Simulation summary

crystal  symmetry  method  result
KCoCrF6  P-1  r2SCAN+U  calculated smallest direct gap 3.03 eV
Fr3AmF8  I4/mmm  r2SCAN  magnetization M 0.33 μB per atom
TlAgTeBr6  No. 149  r2SCAN+rVV10  average Bader charge of Tl 0.72 e; average Bader charge of Ag 0.54 e; average Bader charge of Te 1.43 e; average Bader charge of Br -0.45 e
Pd5Ge3  No. 15  r2SCAN  free-carrier plasma frequency 3.68 eV; rms Fermi velocity ⟨v_F²⟩^(1/2) 5.01 ×10⁵ m/s; ρ0 × λ 19.9 ×10⁻¹⁶ Ω m²; min. plasma freq. 3.10 eV; maximum plasma frequency 4.28 eV; ρ × λ (best axis) 15.8 ×10⁻¹⁶ Ω m²
CrNi12Zn3  No. 123  r2SCAN  average QTAIM atomic volume of Cr 9.6 Å³; average QTAIM atomic volume of Ni 11.2 Å³; average QTAIM atomic volume of Zn 10.4 Å³
Li4Tb3BiS8  No. 166  r2SCAN  Bi-site Vzz -1.66 ×10²¹ V/m²; bismuth electric field gradient (EFG) asymmetry parameter 0.00; absolute value of eQV_zz/h at the bismuth nucleus 17.0 MHz; Bi NQR frequency ν_NQR (highest line) 2.83 MHz
Ba6Pt2Au  No. 162  r2SCAN+rVV10  width of the photon-energy range with hyperbolic dispersion 0.00 eV; average imaginary part of the interband relative permittivity (800–2500 nm) 19
LaNiSb  No. 186  r2SCAN  average QTAIM atomic volume of La 22.8 Å³; average QTAIM atomic volume of Ni 18.5 Å³; average QTAIM atomic volume of Sb 30.2 Å³
Sc3Zr  Imm2  r2SCAN  magnetization M 0.26 μB per atom
K3Ag2Cl6  No. 139  r2SCAN+rVV10  imaginary part of the interband dielectric function at 0.5 eV 0.29; imaginary part of the interband dielectric function at 0.75 eV 1.5; imaginary part of the interband dielectric function at 1 eV 0.51; imaginary part of the interband dielectric function at 1.25 eV 0.40; imaginary part of the interband dielectric function at 1.5 eV 0.24; imaginary part of the interband dielectric function at 2 eV 0.56
BaMnCl5  Cc  r2SCAN+U+rVV10  hole effective mass mh* at 4° to the [10−1] axis 1.2 m_0; hole effective mass mh* at 5° to the [101] axis 9.8 m_0; effective hole mass parallel to b 20 m_0
BaPt2SnBi  No. 11  r2SCAN+rVV10  free-carrier plasma frequency 3.54 eV; rms Fermi velocity ⟨v_F²⟩^(1/2) 5.20 ×10⁵ m/s; ρ0 × λ 22.9 ×10⁻¹⁶ Ω m²; min. plasma freq. 2.26 eV; maximum plasma frequency 4.28 eV; ρ × λ (best axis) 16.3 ×10⁻¹⁶ Ω m²
LaCrSbO6  Cc  r2SCAN+U shifted to the HSE06 gap  refractive index n for 589 nm light polarised at 28° to the c axis 2.03; real part of the refractive index for E ∥ b at 589 nm 2.09; n(589 nm) at 28° from the a axis 2.14
BaAgF5  No. 15  r2SCAN  ΔHf -2.48 eV/atom
La3IrO7  No. 63  r2SCAN  mass per unit volume 7.50 g cm⁻³
Ba2Cd2O2TeS  No. 156  r2SCAN shifted to the HSE06 gap+SOC  calculated blueshift of the absorption onset from the bandgap 1.47 eV; energy at which direct absorption first reaches 10 per micrometre 3.38 eV; direct absorption coefficient at 589 nm 0.28 per μm; η_max of an ideal 0.5 μm thick solar cell (direct transitions only) 8.6 %
CrRhAs2  Pmn21  r2SCAN  magnetization M 0.65 μB per atom
FeCo5  No. 189  r2SCAN  real part of the dielectric function at 633 nm -1.0; imaginary dielectric function ε2(633 nm) 33
Li4IrTcO6  No. 5  r2SCAN  average Bader charge of Li 0.90 e; average Bader charge of Ir 1.51 e; average Bader charge of Tc 2.08 e; average Bader charge of O -1.20 e
InGa3Al  No. 12  r2SCAN  average Bader charge of In 0.19 e; average Bader charge of Ga -0.34 e; average Bader charge of Al 0.83 e
KH2C10O8S4  No. 2  r2SCAN  nearest-neighbour bond length d(H–O) 1.12 Å; nearest-neighbour bond length d(C–O) 1.22 Å; shortest C–C distance 1.36 Å; nearest-neighbour bond length d(C–S) 1.72 Å; nearest-neighbour bond length d(K–O) 2.70 Å
Ti3Mn2Rh  No. 123  r2SCAN  m(Mn) 1.09 μ_B; m(Rh) 0.04 μ_B
LaZn3P3  No. 176  r2SCAN  ΔHf -0.73 eV/atom
La2Ni4SnSb3  P-4m2  r2SCAN  average Bader charge of La 1.53 e; average Bader charge of Ni -0.44 e; average Bader charge of Sn 0.01 e; average Bader charge of Sb -0.43 e